Simulation summary

monoclinic NiPO4 (nickel(III) phosphate) (space group P21/c, No. 14)
functional: r²SCAN+U
n(Ni 3d) per atom summed over filled states: 7.8
mean energy of the filled nickel 3d states measured from the valence band edge: -4.41 eV
n(P 3p) per atom summed over filled states: 1.0
mean energy of the filled phosphorus 3p states measured from the valence band edge: -4.94 eV
n(O 2p) per atom summed over filled states: 5.0
mean energy of the filled oxygen 2p states measured from the valence band edge: -2.78 eV